Formula & Symmetry & Case & Theory & Remark & Result \\
\hline
Al3 Ir1 Nb1 Ru4 Ti1 & Amm2 & -1.5% biaxial strain in the (100) plane & r2SCAN & - & distance from Ti to its farthest first-shell neighbor 3.201 Å; out-of-plane strain normal to (100) 1.327 % \\
O8 Ti1 V1 W2 & Pmmm & -1.5% biaxial strain in the (001) plane & PBE & doubtful & distance from Ti to its farthest first-shell neighbor 2.004 Å; out-of-plane strain normal to (001) 0.568 % \\
Ti1 W1 & Cmmm & +1.5% uniaxial strain along [010] & PBEsol & - & distance from Ti to its farthest first-shell neighbor 2.769 Å; mean ε$_{trans}$ -0.537 % \\
TiNb2N3 & C2/m & -3.6% biaxial strain in the (001) plane & PBE & - & distance from Ti to its farthest first-shell neighbor 2.109 Å; out-of-plane strain normal to (001) 3.767 % \\
Al2 Ni3 Ti3 & Pm & -2% uniaxial strain along [001] & PBEsol & - & distance from Ti to its farthest first-shell neighbor 3.118 Å; mean ε$_{trans}$ 0.584 % \\
Hf2 N3 Ti1 & C2/m & -1% uniaxial strain along [001] & PBEsol & - & distance from Ti to its farthest first-shell neighbor 2.278 Å; mean ε$_{trans}$ 0.267 % \\
Si4 Ti2 V1 Zr1 & Pmmm & at 5 GPa & PBEsol & - & distance from Ti to its farthest first-shell neighbor 2.907 Å; volumetric strain -3.217 % \\
Hf1 O6 Sr2 Ti1 & Pmm2 & +0.75% uniaxial strain along [100] & PBEsol & - & distance from Ti to its farthest first-shell neighbor 2.212 Å; mean ε$_{trans}$ -0.179 % \\
TiNb2TaC4 & P2/m & +3.6% uniaxial strain along [010] & r2SCAN & - & distance from Ti to its farthest first-shell neighbor 2.236 Å; mean ε$_{trans}$ -0.798 % \\
N5 Ti2 V2 Zr1 & Immm & +1% biaxial strain in the (001) plane & PBE & - & distance from Ti to its farthest first-shell neighbor 2.222 Å; out-of-plane strain normal to (001) -0.665 % \\
Hf1 O8 Ti2 W1 & Pm & -0.5% biaxial strain in the (001) plane & PBEsol & - & distance from Ti to its farthest first-shell neighbor 2.038 Å; out-of-plane strain normal to (001) 0.661 % \\
Mn5 Sn2 Ti1 & Amm2 & -1.5% biaxial strain in the (100) plane & PBE & doubtful & distance from Ti to its farthest first-shell neighbor 2.941 Å; out-of-plane strain normal to (100) 0.895 % \\
Mo1 Te4 Ti1 & C2/m & -1% uniaxial strain along [010] & rev-vdW-DF2 & - & distance from Ti to its farthest first-shell neighbor 2.782 Å; mean ε$_{trans}$ 0.249 % \\
O4 Ti1 W1 & Pmn2$_1$ & - & r2SCAN & - & distance from Ti to its farthest first-shell neighbor 2.052 Å \\
Mo1 N3 Ti1 V1 & Imm2 & at 9 GPa & r2SCAN & - & distance from Ti to its farthest first-shell neighbor 2.094 Å; volumetric strain -2.668 % \\
Cr1 Hf1 N4 Ti2 & Pmmm & +2% biaxial strain in the (001) plane & PBEsol & - & distance from Ti to its farthest first-shell neighbor 2.191 Å; out-of-plane strain normal to (001) -1.188 % \\
Hf1 N2 Ti1 & C2/m & +4.5% biaxial strain in the (100) plane & PBEsol & - & distance from Ti to its farthest first-shell neighbor 2.321 Å; out-of-plane strain normal to (100) -3.169 % \\
Hf1 O8 Ti3 & C2/m & +4.5% biaxial strain in the (100) plane & PBEsol & - & distance from Ti to its farthest first-shell neighbor 2.028 Å; out-of-plane strain normal to (100) -5.402 % \\
N4 Ti2 V1 Zr1 & P2/m & -1% biaxial strain in the (010) plane & PBEsol & - & distance from Ti to its farthest first-shell neighbor 2.140 Å; out-of-plane strain normal to (010) 0.682 % \\
Bi2 Fe1 O6 Ti1 & Amm2 & - & PBE & - & distance from Ti to its farthest first-shell neighbor 1.910 Å \\
Si4 Ti3 Zr1 & Pm & -1.2% uniaxial strain along [100] & PBEsol & - & distance from Ti to its farthest first-shell neighbor 2.823 Å; mean ε$_{trans}$ 0.280 % \\
Hf1 O7 Ti1 Y2 & Cm & -2% biaxial strain in the (010) plane & PBE & - & distance from Ti to its farthest first-shell neighbor 1.922 Å; out-of-plane strain normal to (010) 2.695 % \\
Li1 O6 Ti1 V2 & Cm & -1.6% biaxial strain in the (100) plane & PBEsol & - & distance from Ti to its farthest first-shell neighbor 2.082 Å; out-of-plane strain normal to (100) 1.318 % \\
KLaTi2O6 & Amm2 & - & PBEsol & - & distance from Ti to its farthest first-shell neighbor 1.999 Å \\
titanium monosilicide (TiSi) & Cmmm & - & PBEsol & - & distance from Ti to its farthest first-shell neighbor 2.796 Å \\
TiWO5 & Pm & at 2.5 GPa & r2SCAN & - & distance from Ti to its farthest first-shell neighbor 2.109 Å; volumetric strain -1.679 % \\
TiO2(B) & C2/m & -3% biaxial strain in the (001) plane & LDA & - & distance from Ti to its farthest first-shell neighbor 2.118 Å; out-of-plane strain normal to (001) 2.760 % \\
N3 Nb1 Ta1 Ti1 & Imm2 & - & PBEsol & - & distance from Ti to its farthest first-shell neighbor 2.164 Å \\
Si4 Ta1 Ti3 & Pmmm & - & PBEsol & - & distance from Ti to its farthest first-shell neighbor 2.892 Å \\
N3 Nb1 Ti1 Zr1 & Imm2 & - & PBEsol & - & distance from Ti to its farthest first-shell neighbor 2.197 Å \\
La2 Mg1 O6 Ti1 & P2$_1$/c & -1.5% biaxial strain in the (001) plane & PBE & - & distance from Ti to its farthest first-shell neighbor 1.991 Å; out-of-plane strain normal to (001) 1.256 % \\
Na2NiTiO4 & P2/m & +0.75% biaxial strain in the (100) plane & PBE & - & distance from Ti to its farthest first-shell neighbor 2.037 Å; out-of-plane strain normal to (100) -0.546 % \\